Simulation summary

[transition-state theory on r2SCAN+rVV10] clean tungsten (110) surface, reaction HfI4 → HfI3* + I* at a full inhibitor layer of butanethiol (bound by BuSH → C4H9* + S* + ½ H2; 2.7 per nm²), less one molecule per cell,, 10 Pa gas pressure, 1.48 nm² cell (remark: not checked against measurements; from a constrained structure, not a true saddle; the inhibitors move aside, over an unknown barrier; the product can fall back, so it assumes a further step that takes 1 s; with estimated vibrations): log10 of the net rate per site in s⁻¹ at 150 °C, ignoring competing reactions = -0.2, log10 of the net rate per site in s⁻¹ at 250 °C, ignoring competing reactions = 0.0, log10 of the net rate per site in s⁻¹ at 350 °C, ignoring competing reactions = 0.1
[one-shot HSE06 on r2SCAN+rVV10 orbitals and geometries] a free-standing (001) film of 6 cation layers cut from non-polar orthorhombic (Pbcn) Hf0.5Zr0.5O2, indexed on a 5.0 × 5.7 × 5.2 Å cell, Hf and Zr in alternate planes, with 1 H2O taken up on each face per 28 Å² cell (remark: not checked against measurements; sensitive to the arrangement of H): change in ionization potential relative to the bare film (from the bulk VBM, averaged over both surfaces) = -0.88 eV
[transition-state theory on optB88-vdW//r2SCAN+rVV10] bare Cu(111), reaction HfCp(OMe)3 → Hf(C5H5)(OMe)2* + OMe* (HfCp(OMe)3 = (cyclopentadienyl)trimethoxohafnium), 0.88 nm² cell, gas at 10 Pa (remark: r2SCAN+rVV10 missed its lab check on sticking probabilities; crowded by its periodic images): log10 of the rate constant from the adsorbed state in s⁻¹ at 250 °C = 5.7
[PBEsol on r2SCAN+rVV10 geometries] isolated slab with 6 metal-atom layers built from bulk P21/c HfO2 in the (010) orientation, 2 HCl(ads) per side per cell, cell area 26 Å² (remark: not checked against measurements): surface energy (mean of both faces, relative to the crystal and free HCl at 0 K) = -0.16 J/m2, energy with respect to the bulk monoclinic (P21/c) phase and isolated HCl at 0 K = -42.8 meV per cation, adsorption energy per HCl relative to the bare film (negative if favorable) = -1.344 eV
[rev-vdW-DF2] reaction MoCp(CO)2(NO)* → Mo(cyclo[CCHCHCHCH])(CO)2(NO)* + H* on Mo(110) precovered with 1.7 (Cp) per nm², surface cell area 1.75 nm² (remark: this method missed its lab check on clean surfaces' barriers; the barrier may be too high, as the path starts above the reactants' lowest state; the clean surface's value is doubtful): transition-state destabilization relative to the clean surface, both energies referenced to the gas (positive = less stable) = 0.17 eV
[transition-state theory on HSE06-D3(BJ)//r2SCAN+rVV10] amorphous SiO2 with 4.1×10¹⁴ OH/cm², reaction O-[C4H12NSi]* + Hf(OtBu)4 → O-Hf(OtBu)3* + [C4H12NSi]OtBu (Hf(OtBu)4 = tetrakis(tert-butoxo)hafnium) at a full inhibitor layer of bis(dimethylamino)dimethylsilane (bound by SiMe2(NMe2)2 + H* → SiC4H12N* + C2H7N; 2.1 per nm²), less one molecule per cell,, 10 Pa gas pressure, 1.45 nm² cell (remark: not checked against measurements; crowded by its periodic images; from a constrained structure, not a true saddle; one patch of a glass that a learned potential made; the reference layer relaxed to a lower form; the slab has a lower form; with estimated vibrations): log10 of the net rate per site in s⁻¹ at 150 °C, ignoring competing reactions = -18.0, log10 of the net rate per site in s⁻¹ at 250 °C, ignoring competing reactions = -15.6, log10 of the net rate per site in s⁻¹ at 350 °C, ignoring competing reactions = -14.0
[RPBE//rev-vdW-DF2] reaction 52 TiAl(s) + Al(CH3CH(CH2)CH3)3(g) → 53/2 TiAl2(s) + 27/2 TiH2(s) + 12 TiC(s) (remark: this method missed its lab check, putting depositions too far uphill): electronic energy change of the reaction, ΔE = -21.59 eV, thermodynamic driving force as ΔG of reaction at 200 °C, each gas at 1 bar = -20.26 eV, thermodynamic driving force as ΔG of reaction at 300 °C, each gas at 1 bar = -19.53 eV, thermodynamic driving force as ΔG of reaction at 400 °C, each gas at 1 bar = -18.83 eV
[r2SCAN+rVV10] β-Si3N4(0001) slab capped with 6.0 OH/nm² and 6.0 NH/nm², etch step (*N)2SiF2 + H2O(g) → (*N)SiF2(OH) + *NH (H2O breaking the Si-N back bond; once the site has reacted with 1 HF; the site also has a dative bond to *NH2), 1.50 nm² surface cell (remark: the surface is metastable, as it has a lower form): new Si-O bond length in the product = 1.73 angstrom, new N-H bond length in the product = 1.02 angstrom
[ωB97X-D3(BJ)] gaseous SeOF4⁺, doublet, cation of: tetrafluorooxoselenium: ZPE = 0.385 eV, lowest harmonic wavenumber ν̃_min = 136 cm⁻¹, highest harmonic frequency ω_max = 868 cm⁻¹
[PBE0-D3(BJ)//ωB97X-D3(BJ)] the gas-phase dissociative ionization e⁻ + InF3(NHMe2) → InF2(NHMe2)⁺ + F + 2 e⁻ (remark: not checked against measurements): thermodynamic threshold (T = 0 K) = 11.89 eV
[r2SCAN meta-GGA] In-Ga-O in the amorphous phase (In:Ga at. ratio 1:2), O atom (bonded to 4 Ga at 1.88 to 2.07 Å), quenched structure 2, no defects (remark: such values missed their lab check; a learned potential made the glass): ¹⁷O quadrupolar coupling constant C_Q = 1.91 MHz, EFG asymmetry parameter η = 0.60
[r2SCAN meta-GGA] zinc blende AlN with Ca on 16.7% of the cation sites and Si on 16.7% of the cation sites, stress-free, one quasi-random Al32Ca8Si8N48 cell (remark: not checked against measurements): unit-cell edge length a = 4.473 angstrom
[RPBE//rev-vdW-DF2] surface reaction CH2CH(ads) + O(ads) → CH2C(ads) + OH(ads) on Ir(211): activation energy relative to the separately adsorbed reactants = 2.00 eV
[rev-vdW-DF2] SiCl2 adsorbed on the (110) facet of Mo3Si with Si as the terminating layer (remark: this method missed its lab check): E_ad (negative = bound) = -2.38 eV, ΔE_form with HCl, SiH4 and H2 gases as the energy reference = -2.58 eV
[RPBE on rescaled rev-vdW-DF2 geometries] Ti in place of one Pd atom 4.5 Å below the Pd(111) surface (remark: the same calculation in rev-vdW-DF2 missed its lab check on pure metals): Ti_Pd defect formation energy with chemical potentials from solid Ti and solid Pd = -3.23 eV
[HSE06 hybrid DFT] 4H-SiC [P63mc], P at the Si position next to F at the C position, lowest-energy structure taken separately for each charge (remark: not checked against measurements): thermodynamic transition level ε(+1/0) relative to the valence band maximum at a hydrostatic volumetric strain of -1.5% = 2.459 eV, thermodynamic transition level ε(+1/0) relative to the valence band maximum at a hydrostatic volumetric strain of +1.5% = 2.464 eV, ε(+1/0) − E_VBM for the lowest-energy orientation under [100] uniaxial stress at +1% strain = 2.459 eV
[HSE06+rVV10 on r2SCAN+rVV10 geometries] single Au atom on suspended single-layer GaSe with one V_Se in the top face (remark: the same calculation in r2SCAN+rVV10 missed its lab check): binding energy at the most stable site, relative to the free atom (positive = bound) = 3.35 eV, ΔE_min (ref. adatom on pristine sheet) = -2.57 eV
[optB88-vdW//rev-vdW-DF2] *SiCl4 → *SiCl3 + *Cl on the Ni/Si-terminated NiSi(111) facet (remark: not checked against measurements): reaction energy with each species adsorbed separately = -1.53 eV
[a collision-limit estimate on CCSD(T)//PBE0-D3(BJ)] gas-phase reaction BMe2Cl → BMe2 + Cl (remark: not checked against measurements): upper bound on log10(k∞/s⁻¹) at 200 °C = -39.6, upper bound on log10(k∞/s⁻¹) at 300 °C = -29.6, upper bound on log10(k∞/s⁻¹) at 400 °C = -22.6
[HSE06 on r2SCAN geometries] low-density a-InGaZnO4 model with ρ = 5.53 g·cm⁻³, O atom (bonded to 1 In and 2 Ga at 1.86 to 2.13 Å), quenched structure 3, no defects (remark: such values missed their lab check; a learned potential made the glass): ¹⁷O quadrupolar coupling constant C_Q = 6.66 MHz
[r2SCAN+rVV10] hydroxylated anatase TiO2 (001) facet with 4.7 singly coordinated OH groups per nm², C atom (in C2F3O2; bonded to 2 O and C) of the adsorbed product of the step OH* + CF3COOH → O2CCF3* + H2O, at a coverage of 0.78/nm² (remark: the real surface's full reconstruction is left out; the product may have lower forms): minimum C–O bond length = 1.21 angstrom, longest C–O bond length = 1.29 angstrom, C-C bond distance = 1.55 angstrom, height above the topmost non-hydrogen atom of the adsorbate-free surface = 1.2 angstrom
[HSE06-D3(BJ)//r2SCAN+rVV10] clean Si(001)-2×1, strained by −3.0% in its plane, reaction In (adatom) + Si (top layer) → In (top layer) + Si (adatom) (an adatom's exchange into the top layer), 2.22 nm² cell (remark: not checked against measurements): ΔE_rxn = 1.41 eV
[RPBE//rev-vdW-DF2] dissociation of adsorbed CHCHCHCH into CHCHCHC* and H* on Si-terminated C54 TiSi2(111) (remark: not checked against measurements; the surface itself rearranges): reaction energy with each species adsorbed separately = 0.19 eV
[DFT (PBEsol)] cubic Ni [Fm-3m], solute Ag on the (111) surface, unreconstructed stepped (332) slab, type-B close-packed step edge with a triangular microfacet, terraces 11.3 Å across, terrace-adsorbed Ag in the fcc hollow position, 7.3 Å of step per adatom: Δz above the unrelaxed top layer of the terrace = 2.04 angstrom, minimum Ag-Ni distance = 2.53 angstrom